Simulation summary

crystal  symmetry  theory  result
manganese trifluoride  Pm-3m  MACE-MPA-0 (machine-learned potential)  frequency of the highest optical mode at Γ in the computed cell 351.3 1/cm
Cu2SnSTeSe  P21  r²SCAN  frequency of the highest optical mode at Γ in the computed cell 277.5 1/cm; formation energy referenced to the Cmc21 phases of Cu2SnSSe2 and Cu2SnSTe2 5.209 meV per atom
Ag2Ga2TeSe3  C2  HISS  frequency of the highest optical mode at Γ in the computed cell 247.1 1/cm
B2Al2NAsP2  C2  HSE  frequency of the highest optical mode at Γ in the computed cell 833.7 1/cm; formation energy referenced to the C2 phases of B2Al2NP3 and B2Al2NAs3 -19.08 meV per atom